Simulation summary

Ge [Fd3̄m], ordered alloy with Bi substituting for 1 of 16 Ge atoms, Ge₁₅Bi (F4̄3m), uncharged cell, stretched in the [111] direction with all other strains free to relax; DFT-r2SCAN; true tensile stress (at 11.9% tensile strain): 9.81 GPa
ZrSi2 [Cmcm], C49 structure, axes c < a < b, in tension along [001], other stresses relaxed; RPBE (remark: past the first instability in r2SCAN); true tensile stress (at 10% tensile strain): 15.9 GPa; true tensile stress (at 12.5% tensile strain): 18.0 GPa; true tensile stress (at 15% tensile strain): 20.2 GPa; true tensile stress (at 17.5% tensile strain): 22.2 GPa; true tensile stress (at 20% tensile strain): 23.6 GPa; true tensile stress (at 22.5% tensile strain): 24.5 GPa
Ru [P6₃/mmc], ordered alloy with Li substituting for 1 of 16 Ru atoms, Ru₁₅Li (P6̄m2), uncharged cell, stretched in the [0001] direction with all other strains free to relax; RPBE; true tensile stress (at 15% tensile strain): 28.0 GPa; true tensile stress (at 17.5% tensile strain): 27.6 GPa; true tensile stress (at 20% tensile strain): 26.5 GPa
AlAs [F-43m], under a constant hydrostatic tension of 2 GPa, in tension along [100], other stresses relaxed, stress and strain counted from the hydrostatic state; RPBE; true tensile stress (at 15% tensile strain): 11.6 GPa; true tensile stress (at 17.5% tensile strain): 13.4 GPa; true tensile stress (at 20% tensile strain): 14.9 GPa; true tensile stress (at 22.5% tensile strain): 16.3 GPa; true tensile stress (at 25% tensile strain): 17.3 GPa; true tensile stress (at 27.5% tensile strain): 18.1 GPa